Computed values

Crystal, Symmetry, Case, Method, Computed Eg [eV]
ZnMoF6, C2/m, "sheet, 2 layers", DFT (LDA), 0.0